| Formula | Space group | Method | Result | measured |
|---|---|---|---|---|
| Sr5(PO4)3F | No. 176 | r2SCAN | formation energy from the elements -3.3 eV per atom | - |
| GaPO4 | No. 9 | r2SCAN | theoretical density 3.01 g/cc; formation energy ΔEcp relative to the most competing phases 12 meV per atom; cohesive energy 5.23 eV per atom | GaPO4 (trigonal, P3121): density 3.567 g/cm³ |